Simulation summary

At the LDA level, Zr2TaNbO8F2 (space group P2) (remark: doubtful: it includes the strain energy of another functional's geometry) shows an energy of mixing ΔE$_{mix}$ (reference states: ZrNbO$_4$F and ZrTaO$_4$F, both in space group P2221) of 0.497 meV per atom.